formula	space group	system	method	surface formation energy [J/m^2]
SnAuY2	Amm2	(110) face	r2SCAN meta-GGA	0.9
ZnSiBi2	I-42d	(101) face	r2SCAN meta-GGA	0.5
Mg4Rh7As6	Im-3m	(111) surface	r2SCAN meta-GGA	1.1
Zn2Ti3O8	P4332	(100) surface	r2SCAN meta-GGA	1.0
Ca2NCl	R-3m	(0001) face	r²SCAN+rVV10	0.8
B2 CdHo	-	(100) face	r2SCAN meta-GGA	1.3
α-Pt2Si	-	(101) face	r2SCAN meta-GGA	1.4
Cu6ZrSi2	P4/mmm	(102) face	RPBE	1.2